- gas-phase reaction WF4 → WF3 + F: CCSD(T)//PBE0-D3(BJ) bond-breaking enthalpy at 298 K 524.0 kJ mol⁻¹
- gas-phase reaction SbH2(OEt) → SbH2 + OEt: r²SCAN-D4//PBE0-D3(BJ) (remark: not checked against measurements) bond-breaking enthalpy at 298 K 248.4 kJ mol⁻¹
- gas-phase reaction Ti(NMe2)3 → Ti(NMe2)2 + NMe2: ωB97M-V//PBE0-D3(BJ) (remark: not checked against measurements) bond-breaking enthalpy at 298 K 346.0 kJ mol⁻¹, free energy change ΔG for the reaction at 298 K, 1 bar 289 kJ mol⁻¹, free energy change ΔG for the reaction at 500 K, 1 bar 250 kJ mol⁻¹, free energy change ΔG for the reaction at 700 K, 1 bar 212 kJ mol⁻¹
- gas-phase reaction ReO3(OMe) → ReO3 + OMe: CCSD(T)//PBE0-D3(BJ) (remark: not checked against measurements) bond-breaking enthalpy at 298 K 400.8 kJ mol⁻¹
- gas-phase reaction PH2(NCO) → PH2 + NCO: ωB97M(2)//PBE0-D3(BJ) (remark: not checked against measurements) bond-breaking enthalpy at 298 K 354.4 kJ mol⁻¹
- gas-phase reaction BHF2 → BF2 + H: CCSD(T)//PBE0-D3(BJ) (remark: not checked against measurements) bond-breaking enthalpy at 298 K 455.2 kJ mol⁻¹
- gas-phase reaction CrF4 → CrF3 + F: PBE0-D3(BJ) bond-breaking enthalpy at 298 K 357.8 kJ mol⁻¹, ΔS(298 K, 1 bar) for the reaction 148 J/(mol K)
- gas-phase reaction PdCl2(PMe3)2 → PdCl2(PMe3) + PMe3: CCSD(T)//PBE0-D3(BJ) (remark: not checked against measurements) bond-breaking enthalpy at 298 K 174.6 kJ mol⁻¹
- gas-phase reaction ZnMe(NCO) → ZnMe + NCO: CCSD(T)//PBE0-D3(BJ) (remark: not checked against measurements) bond-breaking enthalpy at 298 K 460.1 kJ mol⁻¹
- gas-phase reaction ZrPhCl3 → ZrCl3 + Ph: CCSD(T)//PBE0-D3(BJ) (remark: not checked against measurements) bond-breaking enthalpy at 298 K 335.8 kJ mol⁻¹
- the gas-phase reaction AlBr3(PMe3) → AlBr3 + PMe3: ωB97M(2)//PBE0-D3(BJ) (remark: this method missed its lab check) bond-breaking enthalpy at 298 K 150.1 kJ mol⁻¹
- gas-phase reaction BH3(py) → BH3 + pyridine, py: pyridine: PBE0-D3(BJ) (remark: this method missed its lab check) bond-breaking enthalpy at 298 K 152.2 kJ mol⁻¹, ΔS(298 K, 1 bar) for the reaction 139 J/(mol K)
- gas-phase reaction MgCl → Mg + Cl: PBE0-D3(BJ) (remark: not checked against measurements) bond-breaking enthalpy at 298 K 322.9 kJ mol⁻¹, ΔS(298 K, 1 bar) for the reaction 80 J/(mol K)
- gas-phase reaction Co(Me-amd)2 → Co(Me-amd) + Me-amd, Me-amd: N,N'-dimethylacetamidinato: PBE0-D3(BJ) (remark: not checked against measurements; a ground state's spin is unsure) bond-breaking enthalpy at 298 K 393.0 kJ mol⁻¹, ΔS(298 K, 1 bar) for the reaction 179 J/(mol K)
- gas-phase reaction Si(OH) → Si + OH: ωB97M(2)//PBE0-D3(BJ) (remark: not checked against measurements) bond-breaking enthalpy at 298 K 491.2 kJ mol⁻¹
- gas-phase reaction AsMe2Cl → AsMe2 + Cl: r²SCAN-D4//PBE0-D3(BJ) bond-breaking enthalpy at 298 K 336.0 kJ mol⁻¹
- the gas-phase reaction Ga(NH2)3 → Ga(NH2)2 + NH2: PBE0-D3(BJ) (remark: not checked against measurements) bond-breaking enthalpy at 298 K 361.3 kJ mol⁻¹, ΔS(298 K, 1 bar) for the reaction 169 J/(mol K)
- gas-phase reaction TaCl4(NHMe) → TaCl4 + NHMe: PBE0-D3(BJ) (remark: not checked against measurements) bond-breaking enthalpy at 298 K 319.2 kJ mol⁻¹, ΔS(298 K, 1 bar) for the reaction 172 J/(mol K)
- gas-phase reaction YBr → Y + Br: PBE0-D3(BJ) (remark: not checked against measurements) bond-breaking enthalpy at 298 K 435.3 kJ mol⁻¹, ΔS(298 K, 1 bar) for the reaction 98 J/(mol K)
- the gas-phase reaction SiCl3(OCH2CF3) → SiCl3 + OCH2CF3: PBE0-D3(BJ) (remark: not checked against measurements) bond-breaking enthalpy at 298 K 456.1 kJ mol⁻¹, ΔS(298 K, 1 bar) for the reaction 190 J/(mol K)
- gas-phase reaction Ti(NMe2)3(OMe) → Ti(NMe2)3 + OMe: CCSD(T)//PBE0-D3(BJ) (remark: not checked against measurements) bond-breaking enthalpy at 298 K 454.1 kJ mol⁻¹
- the gas-phase reaction Sb(NCO)3 → Sb(NCO)2 + NCO: CCSD(T)//PBE0-D3(BJ) (remark: not checked against measurements) bond-breaking enthalpy at 298 K 330.1 kJ mol⁻¹
- the gas-phase reaction TaCl5(SMe2) → TaCl5 + Me2S: PBE0-D3(BJ) (remark: not checked against measurements) bond-breaking enthalpy at 298 K 91.1 kJ mol⁻¹, ΔS(298 K, 1 bar) for the reaction 162 J/(mol K)
- the gas-phase reaction Ti(NMe2)3(NC4H8) → Ti(NMe2)3 + NC4H8, NC4H8: pyrrolidino: CCSD(T)//PBE0-D3(BJ) (remark: not checked against measurements) bond-breaking enthalpy at 298 K 347.5 kJ mol⁻¹